Calculated properties

| Crystal | Symmetry | Case | Theory | Remark | Result |
|---|---|---|---|---|---|
| MnFe8Pd3 | Pmmm, No. 47 | - | DFT-r2SCAN | - | density of states within about 0.4 eV of the Fermi level 0.669 states/eV per atom; spin polarisation near the Fermi level -60.15 %; largest spin moment on one atom 3.750 μB |
| Hf3Rh3Ni2B | P-62m, No. 189 | point defect Rh_Ni^0, 27-atom simulation cell, with respect to the elemental phases | DFT-HSE06 | doubtful: it includes the strain energy of another functional's geometry | formation energy -0.3 eV |
| Mg3Zn3S4Se2 | P3m1, No. 156 | point defect Sb_Zn (site 2 of 3), substituted fraction x = 1/12 | DFT-PBEsol | - | net spin moment of the cell 1 μB; largest spin moment on one atom 0.294 μB |
| Ag3Sn | Pm-3m, No. 221 | point defect Li_Ag, substituted fraction x = 1/24 | DFT-r2SCAN | - | lattice constant a 4.220 Å; mean distance from the doped site to its 12 nearest neighbours 2.970 Å; change in volume per atom -0.446 % |
| AgCu2 | Fd-3m, No. 227 | point defect Ag_Cu^0, 48-atom host supercell, Cu-rich regime | BEEF-vdW | doubtful: it includes the strain energy of another functional's geometry | formation energy 0.6 eV |
| Ga4Al2P3Sb3 | Pm, No. 6 | point defect V_Sb^0 (next to 1 Al and 3 Ga), simulation box of 24 atoms | DFT-r2SCAN | - | mean outward shift of the defect site's first shell of neighbours -0.180 Å; largest shift of a host atom 0.376 Å |
| Mn3N2 | - | (101) film, roughly 11 Å in thickness, outermost Mn sites occupied by Fe | DFT-PBEsol | doubtful | work function 4.8 eV |
| GeSnSiC3 | P1, No. 1 | - | DFT-r2SCAN | doubtful: the cell and its end members may not have kept one structure | energy of mixing from GeSi2C3 and GeSn2C3 in the Cm structure 83.10 meV/atom |